When B<sub>2</sub>PN in I-42d is calculated with GFN1-xTB (tight binding), the elastic stiffness coefficient c<sub>13</sub> is 138.8 GPa, the elastic stiffness coefficient c<sub>33</sub> is 442.6 GPa, the elastic stiffness coefficient c<sub>44</sub> is 242.9 GPa, the Voigt-Reuss-Hill Poisson ratio ν<sub>VRH</sub> is 0.171, the hardness (Vickers, empirical estimate) is 30.99 GPa and the isotropic aggregate V<sub>P</sub> is 12.74 km/s.
When PtTiTe<sub>3</sub>S in P3m1 is calculated with r2SCAN+D3(BJ), the elastic stiffness coefficient c<sub>13</sub> is 23.44 GPa, the elastic stiffness coefficient c<sub>33</sub> is 27.48 GPa, the elastic stiffness coefficient c<sub>44</sub> is 15.67 GPa, the maximum site-projected spin moment is 0.226 Bohr magnetons and the Voigt-Reuss-Hill Poisson ratio ν<sub>VRH</sub> is 0.285.
We ran GGA-PBEsol on Ti<sub>2</sub>Au<sub>3</sub> intermetallic in P4/nmm and found that its elastic stiffness coefficient c<sub>13</sub> is 132.5 GPa, its elastic stiffness coefficient c<sub>33</sub> is 273.0 GPa, its elastic stiffness coefficient c<sub>44</sub> is 87.47 GPa, its maximum site-projected spin moment is 0.235 Bohr magnetons and its Voigt-Reuss-Hill Poisson ratio ν<sub>VRH</sub> is 0.347.
We ran HSE on VRuCo<sub>2</sub> intermetallic in P4/mmm and found that its elastic stiffness coefficient c<sub>13</sub> is 196.8 GPa, its elastic stiffness coefficient c<sub>33</sub> is 462.0 GPa, its elastic stiffness coefficient c<sub>44</sub> is 205.0 GPa, its Voigt-Reuss-Hill Poisson ratio ν<sub>VRH</sub> is 0.265, its isotropic aggregate V<sub>P</sub> is 7.194 km/s and its shear sound speed (polycrystalline) is 4.070 km/s.
When LiCaBi in P63mc is calculated with GGA-PBEsol, the elastic stiffness coefficient c<sub>13</sub> is 18.01 GPa, the elastic stiffness coefficient c<sub>33</sub> is 34.58 GPa, the elastic stiffness coefficient c<sub>44</sub> is 6.08 GPa, the Voigt-Reuss-Hill Poisson ratio ν<sub>VRH</sub> is 0.330, the isotropic aggregate V<sub>P</sub> is 2.947 km/s and the shear sound speed (polycrystalline) is 1.484 km/s.
We ran GGA-PBEsol on ordered Cd<sub>0.4</sub>Zn<sub>0.6</sub>S<sub>0.8</sub>Se<sub>0.2</sub> in I-4m2 and found that its elastic stiffness coefficient c<sub>13</sub> is 58.97 GPa, its elastic stiffness coefficient c<sub>33</sub> is 92.31 GPa, its elastic stiffness coefficient c<sub>44</sub> is 30.36 GPa, its Voigt-Reuss-Hill Poisson ratio ν<sub>VRH</sub> is 0.343, its isotropic aggregate V<sub>P</sub> is 4.596 km/s and its shear sound speed (polycrystalline) is 2.248 km/s.
When Ra<sub>4</sub>SbP<sub>3</sub>H<sub>4</sub> in R3m is calculated with GGA-PBEsol, the elastic stiffness coefficient c<sub>13</sub> is 20.93 GPa, the elastic stiffness coefficient c<sub>33</sub> is 36.07 GPa, the elastic stiffness coefficient c<sub>44</sub> is 21.37 GPa, the Voigt-Reuss-Hill Poisson ratio ν<sub>VRH</sub> is 0.279, the isotropic aggregate V<sub>P</sub> is 2.978 km/s and the shear sound speed (polycrystalline) is 1.648 km/s.
We ran HSE on MgPt<sub>2</sub>In intermetallic in I4/mmm and found that its elastic stiffness coefficient c<sub>13</sub> is 129.2 GPa, its elastic stiffness coefficient c<sub>33</sub> is 219.7 GPa, its elastic stiffness coefficient c<sub>44</sub> is 78.98 GPa, its Voigt-Reuss-Hill Poisson ratio ν<sub>VRH</sub> is 0.315, its isotropic aggregate V<sub>P</sub> is 4.232 km/s and its shear sound speed (polycrystalline) is 2.201 km/s.